First-principles data

- TiV5Mn4 [P4/mmm]: PET-OMat-S (machine-learned potential) lowest optical phonon frequency at Γ (imaginary shown as negative) 76.34 1/cm
- Ba2AgIn7 [C222, no. 21], zinc dopant on an indium site (ZnIn) (site 1 of 5), 1 in 21: r2SCAN density of electronic states g(E) within roughly 0.4 eV on either side of the Fermi level 0.372 states/eV per atom
- Ca2RhIn8 [P4/mmm, no. 123], neutral indium vacancy (VIn) (site 1 of 3), 33-atom cell: r2SCAN density of electronic states g(E) within roughly 0.4 eV on either side of the Fermi level 0.406 states/eV per atom
- GaAl2P3 [P63mc], As substituting for P (next to 4 Al), 1 in 18: PBEsol theoretical maximum gap around the Fermi energy 1.392 eV, theoretical E_gap (HOMO-LUMO) 1.392 eV
- Na2PdCl6, neutral sodium vacancy (VNa) in a sheet, 36-atom cell: PBEsol theoretical maximum gap around the Fermi energy 1.777 eV, theoretical E_gap (HOMO-LUMO) 0.000 eV
- Fe2Pd2Ni3Pt3 [P1, no. 1]: r2SCAN-L (remark: doubtful: it includes the strain energy of another functional's geometry) formation energy from the elements -0.11 eV/atom
- Ta5W4Ru (110) [P4/mmm, no. 123], 4.5 Å film: HSE06 density of electronic states g(E) within roughly 0.2 eV on either side of the Fermi level 0.919 states/eV per atom
- Zr2NbSe6 [C2/m], sheet, 1 layer: HSE06+D3(BJ) theoretical band gap 0.00 eV